{"compound": "bare α-quartz SiO2(0001), closed by siloxane bridges", "system": "etch step (*O)SiF3 + H2O(g) → *OH + SiF3(OH)(g) (H2O breaking the last Si-O back bond; once the site has reacted with 3 HF), 1.44 nm² cell", "method": "rev-vdW-DF2//r2SCAN+rVV10", "remark": "not checked against measurements", "adsorption energy E_ads before reaction (negative = exothermic) [eV]": -0.59, "relative energy of the separated products (separated reactants = 0) [eV]": 0.08, "ΔE on going from isolated reactants to isolated products at the preferred site among those tested [eV]": 0.02, "reaction energy from separated reactants to adsorbed products [eV]": -0.49, "desorption energy of the gas-phase product [eV]": 0.57}